Simulation summary

rev-vdW-DF2 run on monoclinic Mg4Ag2Au4InHg (No. 10) (remark: doubtful: it includes the strain energy of another functional's geometry) finished: Mg4Ag6InHg–Mg4Au6InHg mixing energy (P2/m endmembers as reference) = -37.62 meV/atom